Simulation summary

[HSE06] regular C-C bond with added O near the interface of SiO2 on the polar faces of 4H-SiC (model 4), distance from interface 1 1.1 Å, within 4H-SiC, (0001) Si-face in contact with SiO₂ (remark: one site in one model; a metastable level; the passivant doesn't stay bonded at the defect; the defect moves or rebonds away from this site; includes a wider rearrangement of the stack; this method missed its lab check): trap energy ET − EV for the +2/+1 transition, with EV of 4H-SiC = 1.01 eV, trap energy ET − EV for the +1/0 transition, with EV of 4H-SiC = 0.61 eV